DFT results

When ScTiAl6 (P4/mmm) is calculated with r²SCAN, the ħω_p is 5.06 eV, the RMS Fermi velocity is 6.79 ×10⁵ m/s, the interconnect figure of merit ρλ is 15.0 ×10⁻¹⁶ Ω m², the smallest principal plasma frequency is 5.04 eV, the maximum plasma frequency is 5.08 eV and the resistivity–mean free path product along the best axis is 14.6 ×10⁻¹⁶ Ω m².
We ran r2SCAN+rVV10 on SbAs (C2/m) and found that its ħω_p is 1.17 eV, its RMS Fermi velocity is 5.66 ×10⁵ m/s, its interconnect figure of merit ρλ is 214 ×10⁻¹⁶ Ω m², its smallest principal plasma frequency is 0.98 eV, its maximum plasma frequency is 1.32 eV and its resistivity–mean free path product along the best axis is 176 ×10⁻¹⁶ Ω m².
When V$_{4}$CP$_{2}$ (P$\bar{6}$2m) is calculated with r²SCAN, the ħω_p is 2.30 eV, the RMS Fermi velocity is 1.86 ×10⁵ m/s, the interconnect figure of merit ρλ is 18.8 ×10⁻¹⁶ Ω m², the smallest principal plasma frequency is 1.90 eV, the maximum plasma frequency is 2.94 eV and the resistivity–mean free path product along the best axis is 11.5 ×10⁻¹⁶ Ω m².
We ran r²SCAN on Sr2Ni3Si2 (Pmma) and found that its ħω_p is 2.73 eV, its RMS Fermi velocity is 2.90 ×10⁵ m/s, its interconnect figure of merit ρλ is 21.4 ×10⁻¹⁶ Ω m², its smallest principal plasma frequency is 1.04 eV, its maximum plasma frequency is 3.81 eV and its resistivity–mean free path product along the best axis is 11.5 ×10⁻¹⁶ Ω m².
When SrRhZn2Ga (P4/mmm) is calculated with r²SCAN, the ħω_p is 3.10 eV, the RMS Fermi velocity is 4.76 ×10⁵ m/s, the interconnect figure of merit ρλ is 28.5 ×10⁻¹⁶ Ω m², the smallest principal plasma frequency is 3.00 eV, the maximum plasma frequency is 3.31 eV and the resistivity–mean free path product along the best axis is 25.5 ×10⁻¹⁶ Ω m².
When AgCuZr$_{2}$ (P4mm) is calculated with r²SCAN, the ħω_p is 4.58 eV, the RMS Fermi velocity is 5.16 ×10⁵ m/s, the interconnect figure of merit ρλ is 12.4 ×10⁻¹⁶ Ω m², the smallest principal plasma frequency is 4.22 eV, the maximum plasma frequency is 4.76 eV and the resistivity–mean free path product along the best axis is 11.4 ×10⁻¹⁶ Ω m².
We ran r²SCAN on ZnCuZrSc (F$\bar{4}$3m) and found that its ħω_p is 4.20 eV, its RMS Fermi velocity is 4.17 ×10⁵ m/s, its interconnect figure of merit ρλ is 12.4 ×10⁻¹⁶ Ω m² and its transport spin polarization P$_{t}$ is -30 %.
We ran r2SCAN+rVV10 on Bi$_{2}$AgS$_{4}$ (Fd$\bar{3}$m) and found that its ħω_p is 1.55 eV, its RMS Fermi velocity is 2.18 ×10⁵ m/s and its interconnect figure of merit ρλ is 50.2 ×10⁻¹⁶ Ω m².
We ran r²SCAN on Ca3Cu2Zn7 (R-3m) and found that its ħω_p is 4.94 eV, its RMS Fermi velocity is 5.93 ×10⁵ m/s, its interconnect figure of merit ρλ is 13.3 ×10⁻¹⁶ Ω m², its smallest principal plasma frequency is 4.78 eV, its maximum plasma frequency is 5.26 eV and its resistivity–mean free path product along the best axis is 12.0 ×10⁻¹⁶ Ω m².
When SnZnIrCa (C2/m) is calculated with r²SCAN, the ħω_p is 4.34 eV, the RMS Fermi velocity is 5.69 ×10⁵ m/s, the interconnect figure of merit ρλ is 15.7 ×10⁻¹⁶ Ω m², the smallest principal plasma frequency is 2.73 eV, the maximum plasma frequency is 5.12 eV and the resistivity–mean free path product along the best axis is 12.2 ×10⁻¹⁶ Ω m².
When La3YPt4 (P-1) is calculated with r²SCAN, the ħω_p is 3.75 eV, the RMS Fermi velocity is 4.33 ×10⁵ m/s, the interconnect figure of merit ρλ is 16.4 ×10⁻¹⁶ Ω m², the smallest principal plasma frequency is 3.29 eV, the maximum plasma frequency is 4.19 eV and the resistivity–mean free path product along the best axis is 13.3 ×10⁻¹⁶ Ω m².
When Rh$_{2}$BaAsP (I4mm) is calculated with r²SCAN, the ħω_p is 4.05 eV, the RMS Fermi velocity is 4.44 ×10⁵ m/s, the interconnect figure of merit ρλ is 14.6 ×10⁻¹⁶ Ω m², the smallest principal plasma frequency is 3.62 eV, the maximum plasma frequency is 4.25 eV and the resistivity–mean free path product along the best axis is 13.3 ×10⁻¹⁶ Ω m².
We ran r²SCAN on In$_{3}$AgPd$_{2}$Y$_{2}$La (Amm2) and found that its ħω_p is 3.26 eV, its RMS Fermi velocity is 4.08 ×10⁵ m/s, its interconnect figure of merit ρλ is 21.7 ×10⁻¹⁶ Ω m², its smallest principal plasma frequency is 2.40 eV, its maximum plasma frequency is 4.45 eV and its resistivity–mean free path product along the best axis is 12.2 ×10⁻¹⁶ Ω m².
When AuPtNb$_{2}$ (I4/mmm) is calculated with r²SCAN, the ħω_p is 6.13 eV, the RMS Fermi velocity is 6.26 ×10⁵ m/s, the interconnect figure of merit ρλ is 8.81 ×10⁻¹⁶ Ω m², the smallest principal plasma frequency is 5.73 eV, the maximum plasma frequency is 6.33 eV and the resistivity–mean free path product along the best axis is 7.90 ×10⁻¹⁶ Ω m².
We ran r²SCAN on Sm (Fm-3m) and found that its ħω_p is 5.01 eV, its RMS Fermi velocity is 5.15 ×10⁵ m/s and its interconnect figure of merit ρλ is 10.2 ×10⁻¹⁶ Ω m².
We ran r²SCAN on CuMoTiZr (F$\bar{4}$3m) and found that its ħω_p is 4.51 eV, its RMS Fermi velocity is 4.19 ×10⁵ m/s and its interconnect figure of merit ρλ is 10.3 ×10⁻¹⁶ Ω m².